PBEsol predicts that Pd (0001) [#166] (4.5 Å thick) has a γ_surf of 1.6 J/m². Experiment gives Pd (fcc, Fm-3m) a mean surface energy of 2.1 J/m².

r²SCAN+rVV10 predicts that CsK2At3 (10-10) [#164] (4.5 Å thick) has a CBM depth below vacuum of 2.0 eV.

r2SCAN predicts that double perovskite Sr2FeMoO6 (100) [#87] (5.5 Å thick) has a largest local spin magnetic moment μ_spin of 3.292 μB.

PBEsol predicts that Sc5RuAl4 (110) [#123] (9.3 Å thick) has a work function φ of 3.8 eV.